DFT results

Compound; Case; Theory; Remark; Initial-state contribution to the F 1s core-level shift relative to F bonded to Xe in gas-phase XeF2 [eV]
Al2O3 (amorphous, 7.2 surface OH per nm²); F atom (bonded to Xe, and to Al of the surface) of intact adsorbed XeF2, adsorbed at a surface density of 0.90 × 10¹⁴ per cm²; r2SCAN ΔSCF on r2SCAN+rVV10 geometries; "not checked against measurements; one small patch, and a learned potential made the glass; the surface is metastable, as it has a lower form; at best metastable, as a reacted form is lower"; 0.99
OH-terminated m-HfO2(-111) (terminal OH: 2.3 nm⁻², bridging OH: 2.3 nm⁻²); F atom (bonded to Xe) of intact adsorbed XeF2, adsorbed at a surface density of 0.76 × 10¹⁴ per cm²; r2SCAN ΔSCF on r2SCAN+rVV10 geometries; "not checked against measurements; at best metastable, as a reacted form is lower"; 0.82